| crystal | symmetry | case | functional | ionization potential (IP) [eV] |
|---|---|---|---|---|
| Bi3SbTe6 | Pm | two-dimensional (2D) nanosheet, 1 layer thick | PBEsol+D3(BJ) | 5.25 |